First-principles data

compound	case	theory	remark	result
pair of neutral Hf atoms in vacuum	lowest state identified, atoms colliding head-on, vs. initial relative kinetic energy	scalar-relativistic ωB97M-V	not checked against measurements; lacks spin-orbit coupling, which matters here	distance of closest approach r_0 at E = 1 eV 1.951 Å; distance of closest approach r_0 at E = 3 eV 1.854 Å; distance of closest approach r_0 at E = 10 eV 1.664 Å; distance of closest approach r_0 at E = 30 eV 1.448 Å; distance of closest approach r_0 at E = 100 eV 1.194 Å
pair of neutral Ni and Au atoms in vacuum	lowest state identified, atoms colliding head-on, vs. initial relative kinetic energy	scalar-relativistic MP2	not checked against measurements	distance of closest approach r_0 at E = 1 eV 1.814 Å; distance of closest approach r_0 at E = 3 eV 1.733 Å; distance of closest approach r_0 at E = 10 eV 1.572 Å; distance of closest approach r_0 at E = 30 eV 1.362 Å; distance of closest approach r_0 at E = 100 eV 1.108 Å
pair of neutral O and Te atoms in vacuum	lowest state identified, atoms colliding head-on, vs. initial relative kinetic energy	scalar-relativistic ωB97M-V	not checked against measurements	distance of closest approach r_0 at E = 1000 eV 0.4727 Å; distance of closest approach r_0 at E = 3000 eV 0.3053 Å
an isolated pair of neutral Be and Cu atoms	lowest electronic state found, head-on collision, by centre-of-mass energy	scalar-relativistic MP2	not checked against measurements	distance of closest approach r_0 at E = 1 eV 1.469 Å; distance of closest approach r_0 at E = 3 eV 1.349 Å; distance of closest approach r_0 at E = 10 eV 1.131 Å; distance of closest approach r_0 at E = 30 eV 0.896 Å; distance of closest approach r_0 at E = 100 eV 0.666 Å; distance of closest approach r_0 at E = 300 eV 0.4746 Å
pair of neutral Ar and Tl atoms in vacuum	lowest state identified, atoms colliding head-on, vs. initial relative kinetic energy	scalar-relativistic r²SCAN	not checked against measurements; lacks spin-orbit coupling, which matters here	distance of closest approach r_0 at E = 1 eV 2.425 Å; distance of closest approach r_0 at E = 3 eV 2.122 Å; distance of closest approach r_0 at E = 10 eV 1.776 Å; distance of closest approach r_0 at E = 30 eV 1.464 Å; distance of closest approach r_0 at E = 100 eV 1.138 Å
an isolated pair of neutral O and F atoms	lowest electronic state found, head-on collision, by centre-of-mass energy	scalar-relativistic CCSD(T)	not checked against measurements	distance of closest approach r_0 at E = 1 eV 1.063 Å; distance of closest approach r_0 at E = 3 eV 1.009 Å; distance of closest approach r_0 at E = 10 eV 0.902 Å; distance of closest approach r_0 at E = 100 eV 0.593 Å; distance of closest approach r_0 at E = 300 eV 0.4319 Å; distance of closest approach r_0 at E = 1000 eV 0.2654 Å
pair of neutral Ca and Ni atoms in vacuum	lowest state identified, atoms colliding head-on, vs. initial relative kinetic energy	scalar-relativistic ωB97M-V	not checked against measurements	distance of closest approach r_0 at E = 1 eV 1.702 Å; distance of closest approach r_0 at E = 3 eV 1.551 Å; distance of closest approach r_0 at E = 10 eV 1.351 Å; distance of closest approach r_0 at E = 30 eV 1.148 Å; distance of closest approach r_0 at E = 100 eV 0.904 Å; distance of closest approach r_0 at E = 300 eV 0.697 Å
an isolated pair of neutral S and Ag atoms	lowest electronic state found, head-on collision, by centre-of-mass energy	scalar-relativistic CCSD(T)	not checked against measurements	distance of closest approach r_0 at E = 1000 eV 0.556 Å; distance of closest approach r_0 at E = 3000 eV 0.3796 Å
an isolated pair of neutral Cr and Tc atoms	lowest electronic state found, head-on collision, by centre-of-mass energy	scalar-relativistic PBE0	not checked against measurements	distance of closest approach r_0 at E = 1 eV 1.595 Å; distance of closest approach r_0 at E = 3 eV 1.508 Å; distance of closest approach r_0 at E = 10 eV 1.367 Å; distance of closest approach r_0 at E = 30 eV 1.204 Å; distance of closest approach r_0 at E = 100 eV 0.990 Å; distance of closest approach r_0 at E = 300 eV 0.794 Å
an isolated pair of neutral Rb and Ru atoms	lowest electronic state found, head-on collision, by centre-of-mass energy	scalar-relativistic LDA	not checked against measurements	distance of closest approach r_0 at E = 1 eV 1.861 Å; distance of closest approach r_0 at E = 3 eV 1.764 Å; distance of closest approach r_0 at E = 10 eV 1.597 Å; distance of closest approach r_0 at E = 30 eV 1.390 Å; distance of closest approach r_0 at E = 100 eV 1.132 Å; distance of closest approach r_0 at E = 300 eV 0.901 Å
pair of neutral Ca and La atoms in vacuum	lowest state identified, atoms colliding head-on, vs. initial relative kinetic energy	scalar-relativistic r²SCAN	not checked against measurements	distance of closest approach r_0 at E = 300 eV 0.866 Å; distance of closest approach r_0 at E = 1000 eV 0.607 Å; distance of closest approach r_0 at E = 3000 eV 0.4224 Å
pair of neutral Mg and Rh atoms in vacuum	lowest state identified, atoms colliding head-on, vs. initial relative kinetic energy	scalar-relativistic Hartree-Fock	not checked against measurements	distance of closest approach r_0 at E = 1 eV 2.143 Å; distance of closest approach r_0 at E = 3 eV 1.842 Å; distance of closest approach r_0 at E = 10 eV 1.537 Å; distance of closest approach r_0 at E = 30 eV 1.261 Å; distance of closest approach r_0 at E = 100 eV 0.984 Å; distance of closest approach r_0 at E = 300 eV 0.737 Å
an isolated pair of neutral Zn and Pt atoms	lowest electronic state found, head-on collision, by centre-of-mass energy	scalar-relativistic CCSD(T)	not checked against measurements; lacks spin-orbit coupling, which matters here	distance of closest approach r_0 at E = 1 eV 1.844 Å; distance of closest approach r_0 at E = 3 eV 1.751 Å; distance of closest approach r_0 at E = 10 eV 1.584 Å; distance of closest approach r_0 at E = 30 eV 1.378 Å; distance of closest approach r_0 at E = 100 eV 1.122 Å
an isolated pair of neutral Be and Os atoms	lowest electronic state found, head-on collision, by centre-of-mass energy	scalar-relativistic Hartree-Fock	not checked against measurements	distance of closest approach r_0 at E = 300 eV 0.584 Å; distance of closest approach r_0 at E = 1000 eV 0.3898 Å; distance of closest approach r_0 at E = 3000 eV 0.2493 Å
pair of neutral Ru and Au atoms in vacuum	lowest state identified, atoms colliding head-on, vs. initial relative kinetic energy	scalar-relativistic PBE0	not checked against measurements	distance of closest approach r_0 at E = 1 eV 1.987 Å; distance of closest approach r_0 at E = 3 eV 1.891 Å; distance of closest approach r_0 at E = 10 eV 1.702 Å; distance of closest approach r_0 at E = 30 eV 1.473 Å; distance of closest approach r_0 at E = 100 eV 1.206 Å; distance of closest approach r_0 at E = 300 eV 0.971 Å
an isolated pair of neutral Ar and Sc atoms	lowest electronic state found, head-on collision, by centre-of-mass energy	scalar-relativistic CCSD(T)	not checked against measurements	distance of closest approach r_0 at E = 1 eV 2.299 Å; distance of closest approach r_0 at E = 3 eV 1.961 Å; distance of closest approach r_0 at E = 10 eV 1.628 Å; distance of closest approach r_0 at E = 30 eV 1.313 Å; distance of closest approach r_0 at E = 100 eV 0.968 Å; distance of closest approach r_0 at E = 300 eV 0.721 Å